1. CsScSe2 (space group C2/c): DFT (r2SCAN) volume 39 A^3/atom